With r2SCAN+rVV10, we obtain for a parallel bilayer of GaSe with its upper layer shifted 5/12 of the cell's long diagonal from AbbA AbbA stacking (under a vertical pressure of 4 GPa, sites lettered from the bottom, anions in capitals, AbbA BccB is at 1/3) (remark: not checked against measurements) a stacking energy (enthalpy) relative to AbbA BccB of 25.69 meV per unit cell, an interlayer distance between facing atomic planes of 2.897 Å and a potential step (top vacuum minus bottom vacuum) of -29.8 mV.